* NaLaSe2 (R-3m, rhombohedral): derived from HSE06, and from the study of doping limits (r2SCAN, against HSE06's band edges) energy difference between the n-type and p-type doping limits 2.36 eV
* Mo4N3 (Imm2, orthorhombic), neutral Mo vacancy: r2SCAN with the RPA's correction energy to create a vacancy of the most electropositive constituent (RPA-corrected) 1.60 eV
* Zr4TaAl3 (I4/mcm, tetragonal), (411) surface: DFT (r2SCAN) (remark: on (411), next to Al, Ta and Zr) final-state energy for H2 dissociation onto adjacent sites (r2SCAN) -2.05 eV
* Ti2Co11 (R-3m, rhombohedral): DFT (r2SCAN) cell volume per atom 12 A^3/atom
* MgZrBi (P4/nmm, tetragonal), (001) surface: the study of adsorption in HSE06 (starting from r2SCAN's structures) HSE06 adsorption energy of CO -0.454 eV
* Ba2InSbSe5 (Cmc2_1, orthorhombic): r2SCANh total magnetic moment per atom 0.0 Bohr magnetons per atom
* Hf5NiSb3 (P6_3/mcm, hexagonal), ion: Ni, by: vacancy, directions: 1: r2SCAN (on a learned potential's structures, which DFT didn't relax again where its forces were small, with any size correction from that potential's own relaxations) (remark: here with no correction for the supercell's size) migration energy for vacancy-mediated Ni diffusion along the most favorable pathway 0.41 eV
* SrCaSi (Pnma, orthorhombic): hybrid DFT (HSE06) calculated direct band gap 0.86 eV, calculated band-gap energy (incl. SOC) 0.85 eV